According to WC, cherepanovite (rhodium monoarsenide) (under uniaxial strain of +1.6% in the [001] direction) has a density of states within about 0.2 eV of the Fermi level of 0.497 states/eV per atom.